H-loss channel forming Rh(PF$_3$)$_2$⁻ in DEA to gaseous RhH(PF$_3$)$_2$ / ωB97M-V//ωB97X-D3(BJ) (remark: not checked against measurements) / thermochemical threshold E$_{th}$(0 K) 0.37 eV
wurtzite AlN, nitrogen vacancy defect, charge -2, spin 1/2, about Cs symmetry, nucleus: Al with 3 N at 2.02 to 2.04 Å, with the most spin / DD-PBE0 on HSE06 geometries (remark: the isotropic part lacks core polarization) / isotropic component of the aluminum-27 hyperfine interaction -5.15 MHz / axial part b of the aluminum-27 hyperfine interaction (A∥ = A$_{iso}$ + 2b) -14.9 MHz
fluorinated rutile SnO2(110), with 9.3 F per nm², reaction Sn(acac)* + F* + Sn(acac)2(g) → Sn(acac)2* + SnF(acac)(g) at a top Sn atom (originally bonded to 5 O and 1 F), 1.29 nm² cell / HSE06-D3(BJ)//r²SCAN+rVV10 (remark: not checked against measurements; a state may be metastable; sensitive to the slab's thickness) / ligand uptake energy (negative = exothermic) 0.76 eV
cubic GaAs, gallium vacancy defect, charge -2, spin 1/2, about C3v symmetry, nucleus: Ga with 4 As at 2.43 to 2.48 Å, 4.61 Å from the atom with the most spin, mean of 6 alike / HSE06 hybrid DFT (remark: sensitive to the k-mesh; rough, as it's sensitive to the k-mesh; the isotropic part lacks core polarization) / Fermi contact term for ⁶⁹Ga -8.48 MHz / b(⁶⁹Ga) (axial hf term, A∥ = a + 2b) -0.19 MHz
amorphous In-Zn-O with In:Zn = 1:3, In atom (bonded to 5 O; 3.69 Å from the defect) at an O vacancy holding two H (charge 0; as two H on metals; the missing O was bonded to 1 In and 3 Zn; nearest metals Zn at 2.1 Å, Zn at 2.1 Å, Zn at 2.3 Å, In at 2.3 Å and Zn at 3.2 Å) / LAK on r²SCAN geometries (remark: such values missed their lab check, which had only other elements; a learned potential made the glass) / indium-115 quadrupolar coupling C_Q 217 MHz
gaseous Rh(dmae)2, name: bis(2-dimethylaminoethoxo)rhodium / ωB97M-V without VV10//ωB97X-D3(BJ) (remark: not checked against measurements) / mean static electronic polarisability 23.5 Å^3
3C-SiC (F-43m) with Al on 1.56% of the Si sites (7.6×10²⁰ cm⁻³), periodic array of neutral dopants, at the undoped r2SCAN lattice, no spin-orbit coupling / TASK on r²SCAN geometries (remark: the same calculation in HSE06 missed its lab check) / plasma effective mass of holes (undoped host, rigid bands, same carrier density) 0.654 m0 / bare plasma energy for the same number of holes in the rigid bands of the undoped host 1.26 eV
the gas-phase dissociation YCl2(SH)⁻ → YCl2 + SH⁻ / ωB97M-V//ωB97X-D3(BJ) (remark: not checked against measurements) / dissociation energy D_0 3.14 eV